Sn2AsTe in No. 160 by SCAN+rVV10 → calculated band gap 0.00 eV
Ca2Pd2Bi in C2/c, (100) surface, 9.7 Å film by DFT-PBEsol (remark: doubtful: the gap is so narrow that the bands may be crossed or inverted) → calculated band gap 0.08 eV